Calculated properties

* Mo₂CoNiP₂ (P6̄2m), external pressure of 4.5 GPa: PBE computed band-gap energy 0.00 eV